Simulation summary

[rev-vdW-DF2] SiF₄ adsorbed on an IrSi(011) slab (axes b < a < c), Si-terminated and precovered with 15.3 Si per nm², 1.57 nm² surface supercell (remark: this method missed its lab check on clean surfaces; the layer is metastable): adsorbate binding energy (negative = attractive) = -0.24 eV, adsorption energy relative to that on the clean surface (positive = destabilized) = -0.01 eV
[rev-vdW-DF2] amorphous HfO₂ surface carrying 6.7 × 10¹⁴ OH/cm², band of the antisymmetric Hf-O stretch of OH bonded to two Hf (mixed with the bend of OH bonded to two Hf; symmetric Hf-O stretch of OH bonded to two Hf; 2 modes per cell) at the reacting site after the step O-H* + O-HfCl3* → (O)2HfCl2* + HCl (earlier: HfCl4 binds at O-H and loses Cl as HCl), 1.2 nm² supercell (remark: one small patch, and a learned potential made the glass; the product may have lower forms): bond length averaged over the stretching bonds = 2.127 angstrom
[r²SCAN+rVV10//rev-vdW-DF2] adsorbed cyclo-C(CF₃)CHC(CF₃)OSiO on the (111) surface of iridium (remark: the same calculation in rev-vdW-DF2 missed its lab check): formation energy relative to HF(g), CH₄(g), H₂O(g), SiH₄(g) and H₂(g) = 6.55 eV
[r²SCAN+rVV10 on rev-vdW-DF2 geometries] bare Ta(110) substrate, ordered monolayer of the thiol C6H5F9S (R-SH → RS* + ½ H2, R = 1H,1H,2H,2H-perfluorohexyl), areal density 3.26 nm⁻², 1-molecule supercell (remark: not checked against measurements): reaction energy per molecule relative to the uncoated surface and gas-phase molecules (negative = favorable) = -3.81 eV, work function of the surface without the monolayer = 4.99 eV